First-principles data

1. CuC6 in P6/mmm: GFN1-xTB (tight binding) density of states within about 0.2 eV of the Fermi energy 0.216 states/eV per atom
2. CuAl in P-6m2, hexagonal, [1-100] axis strained by +2%, remaining dimensions unchanged: r2SCAN density of states within about 0.2 eV of the Fermi energy 0.229 states/eV per atom, average electron speed at the Fermi level 8.720 10⁵ m/s
3. NbFeSn2O6 in P4/mmm, tetragonal: PBE density of states within about 0.2 eV of the Fermi energy 0.337 states/eV per atom, spin polarization around the Fermi energy -52.97 %, largest on-site spin moment 2.714 μB
4. AlNi2Ge in Fm-3m, cubic, in the unit cell of Ni2MnGe: MS2 density of states within about 0.2 eV of the Fermi energy 0.327 states/eV per atom, average electron speed at the Fermi level 7.414 10⁵ m/s, largest on-site spin moment 0.000 μB
5. gamma-Nb4N3 in I4/mmm, tetragonal: PBEsol density of states within about 0.2 eV of the Fermi energy 0.404 states/eV per atom
6. In4S3Te3 in C2/m, monoclinic, +2% (100) biaxial strain: r2SCAN+rVV10 (remark: doubtful) density of states within about 0.2 eV of the Fermi energy 0.107 states/eV per atom
7. Nb2TaCN2 in Cm, monoclinic: PBEsol density of states within about 0.2 eV of the Fermi energy 0.457 states/eV per atom
8. FeSe, two-dimensional (2D) nanosheet, uniaxial strain of +2% parallel to the shortest primitive vector: PBE (remark: doubtful) density of states within about 0.2 eV of the Fermi energy 0.703 states/eV per atom, strain energy Es 1.804 meV/atom, uniaxial stress (tension positive) 0.910 N/m
9. NiTaSi2 in I4/mmm, tetragonal, at 7.5 gigapascals: r2SCAN density of states within about 0.2 eV of the Fermi energy 0.660 states/eV per atom, average electron speed at the Fermi level 3.351 10⁵ m/s
10. Mo2NbCN2 in P-6m2, hexagonal, -1% (11-20) biaxial strain: PBEsol density of states within about 0.2 eV of the Fermi energy 0.279 states/eV per atom, strain energy Es 5.746 meV/atom, half-trace of the in-plane stress tensor (compression negative) -8.763 GPa
11. SnWS3Se in P3m1, trigonal, -2% (0001) biaxial strain: PBE+D3(BJ) density of states within about 0.2 eV of the Fermi energy 0.312 states/eV per atom, strain energy Es 9.527 meV/atom, half-trace of the in-plane stress tensor (compression negative) -2.708 GPa
12. LaNiO3 in Pm-3m, at 2 GPa: PBEsol density of states within about 0.2 eV of the Fermi energy 0.300 states/eV per atom
13. Zn3MgSe4 in Pm-3m, cubic: PBEsol (remark: doubtful) density of states within about 0.2 eV of the Fermi energy 0.229 states/eV per atom
14. Pt2STe, two-dimensional (2D) nanosheet: LDA density of states within about 0.2 eV of the Fermi energy 0.552 states/eV per atom
15. SrZrTe6, sheet: PBEsol density of states within about 0.2 eV of the Fermi energy 0.385 states/eV per atom
16. CuNaH2O2 in P-4m2, tetragonal: MS2 (remark: doubtful) density of states within about 0.2 eV of the Fermi energy 0.088 states/eV per atom
17. HgSnS2 in P-6m2: r2SCAN+rVV10 density of states within about 0.2 eV of the Fermi energy 0.178 states/eV per atom
18. Ti4HfC2N3 in R3m, rhombohedral, -1% (0001) biaxial strain: PBEsol density of states within about 0.2 eV of the Fermi energy 0.281 states/eV per atom, strain energy Es 3.858 meV/atom, half-trace of the in-plane stress tensor (compression negative) -6.093 GPa
19. CoFe in Cmmm, -3% biaxial strain in the (001) plane, other dimensions held: revPBE density of states within about 0.2 eV of the Fermi energy 0.801 states/eV per atom, spin polarization around the Fermi energy -61.52 %, largest on-site spin moment 2.609 μB, strain energy Es 33.15 meV/atom, half-trace of the in-plane stress tensor (compression negative) -15.39 GPa [measured: unstrained CoFe (Pm-3m): ordered moment = 2.9 μB (for Fe)]
20. Ti2HfCN2 in P3m1, trigonal: optB88-vdW density of states within about 0.2 eV of the Fermi energy 0.358 states/eV per atom
21. Al3Cd5 in Amm2, orthorhombic, -1.5% equibiaxial strain in (001), other strain components zero: LDA density of states within about 0.2 eV of the Fermi energy 0.349 states/eV per atom
22. SnIn2CdSb4 in Cm, monoclinic: PBEsol (remark: doubtful) density of states within about 0.2 eV of the Fermi energy 0.050 states/eV per atom
23. LaHf3Bi5 in P-62m, at 1.5 GPa: PBE density of states within about 0.2 eV of the Fermi energy 0.506 states/eV per atom
24. TiNi4Al in F-43m: LDA density of states within about 0.2 eV of the Fermi energy 0.889 states/eV per atom
25. SrGe2Si2 in P-3m1: PBE+D3 density of states within about 0.2 eV of the Fermi energy 0.233 states/eV per atom
26. Zr2HfSe6 in P-3m1: PBEsol (remark: doubtful) density of states within about 0.2 eV of the Fermi energy 0.406 states/eV per atom
27. Ru2NbTi in P4/mmm, tetragonal: r2SCAN density of states within about 0.2 eV of the Fermi energy 0.711 states/eV per atom, average electron speed at the Fermi level 3.660 10⁵ m/s
28. CrNbHfN3 in P3m1, trigonal: AM05 density of states within about 0.2 eV of the Fermi energy 0.366 states/eV per atom, spin polarization around the Fermi energy -7.29 %, largest on-site spin moment 2.181 μB
29. ZrTiSe2Te2 in P2/m, -2.4% biaxial strain in the (001) plane, other dimensions held: PBE+D3(BJ) density of states within about 0.2 eV of the Fermi energy 0.309 states/eV per atom, strain energy Es 10.42 meV/atom, half-trace of the in-plane stress tensor (compression negative) -2.653 GPa
30. FeB-type NiY in Pnma, orthorhombic, +2.25% equibiaxial strain in (100), other strain components zero: PBEsol density of states within about 0.2 eV of the Fermi energy 0.771 states/eV per atom, strain energy Es 11.05 meV/atom, half-trace of the in-plane stress tensor (compression negative) 3.978 GPa
31. Co5Ir3 in Cmm2, orthorhombic: PBEsol density of states within about 0.2 eV of the Fermi energy 1.403 states/eV per atom, spin polarization around the Fermi energy -9.37 %, largest on-site spin moment 1.405 μB
32. Zn5CdSb4 in P-42m, tetragonal: LDA (remark: doubtful) density of states within about 0.2 eV of the Fermi energy 0.267 states/eV per atom